Within DFT (r2SCAN), neutral V_Hf (site 3 of 3) in Hf3Zr2TaN6 in P3m1 (48-atom simulation cell, with respect to the elemental phases) is found to have a defect formation energy of 2.41 eV.
Within mBEEF, a neutral Se vacancy in Mg3CdS2Se2 in Cmm2 (32-atom cell, from the pure elements) is found to have a defect formation energy of 3.73 eV.
Within r²SCAN+rVV10+SOC, neutral Se_Te (site 2 of 3) in Ga8Te3Se5 in Pm (32-atom simulation cell, with respect to the elemental phases) (remark: doubtful: it includes the strain energy of another functional's geometry) is found to have a defect formation energy of -0.68 eV.
Neutral Ca_i in CaPtPdAl2 in P4/nmm (30-atom simulation cell, with respect to the elemental phases) was studied in PET-MAD-S 1.6 (machine-learned potential), where its defect formation energy equals 2.70 eV.